Simulation summary

Crystal & System & Theory & Remark & Result \\
\hline
Si(100)-(2×1):H with one H on each dimer atom & etch step H2O2(g) → H2O (near the surface, with no covalent bond to it) + O (on the site's own Si and its neighbour Si), with the surface's Si-Si (the named bond) parted (the first reaction of H2O2 near the Si-Si dimer bond of (*O)(*Si)(*SiH)SiH; O inserted in one of its back bonds), 1.18 nm² surface cell & transition-state theory on RPBE//r²SCAN+rVV10 & r2SCAN+rVV10 missed its lab check on barriers; another bond may react more easily & common logarithm of the reaction frequency per free site in s⁻¹ at 25 °C, gas supplied at 1 Torr -7.6; common logarithm of the reaction frequency per free site in s⁻¹ at 250 °C, gas supplied at 1 Torr -3.4; common logarithm of the reaction frequency per free site in s⁻¹ at 600 °C, gas supplied at 1 Torr -0.9 \\
α-quartz SiO$_{2}$(0001) surface with 9.7 geminal OH groups per nm² & etch step (*O)2SiF2 + CF2(g) → (*O)SiF2-CF2-*O (CF2 inserting into the Si-O back bond), 1.44 nm² surface cell & transition-state theory on r²SCAN+rVV10 & this method missed its lab check on barriers; a higher saddle may lie on the way & decadic logarithm of the barrier-crossing frequency per vacant site in s⁻¹ from the gas at 1 Torr and 25 °C -11.0; decadic logarithm of the barrier-crossing frequency per vacant site in s⁻¹ from the gas at 1 Torr and 250 °C -6.2; decadic logarithm of the barrier-crossing frequency per vacant site in s⁻¹ from the gas at 1 Torr and 600 °C -3.5; log10 of the forward rate constant (s⁻¹) at 25 °C, starting from the adsorbed reactant -7.8; log10 of the forward rate constant (s⁻¹) at 250 °C, starting from the adsorbed reactant 0.1; log10 of the forward rate constant (s⁻¹) at 600 °C, starting from the adsorbed reactant 4.3 \\
clean Si$_{0.5}$Ge$_{0.5}$(001)-(2×1) surface, pseudomorphically strained to Si (−2.0% strain) & reaction SiH2Cl2(g) → SiHCl2* + H* (dissociative adsorption) at the two atoms of one dimer (bare Ge and bare Ge), 2.36 nm² surface cell & transition-state theory on rev-vdW-DF2//r²SCAN+rVV10 & r2SCAN+rVV10 missed its lab check on barriers; one random arrangement of the alloy & log10 of the number of barrier crossings per second per free site from the gas at 1 Torr, 400 °C -1.4; log10 of the number of barrier crossings per second per free site from the gas at 1 Torr, 600 °C -0.7; log10 of the number of barrier crossings per second per free site from the gas at 1 Torr, 800 °C -0.3; log10 of the number of barrier crossings per second per free site from the gas at 1 Torr, 1000 °C 0.1; base-10 logarithm of the rate constant (s⁻¹) at 400 °C, with the adsorbed state as the initial state 7.1; base-10 logarithm of the rate constant (s⁻¹) at 600 °C, with the adsorbed state as the initial state 8.2 \\